According to HSE06, zinc replacing boron in cubic BAs has a shortest Zn–As bond length, q = 0 of 2.25 Å, a Zn off-site displacement, q = 0 of 0.03 Å, a shortest Zn–As bond length, q = -1 of 2.25 Å and a Zn off-site displacement, q = -1 of 0.01 Å.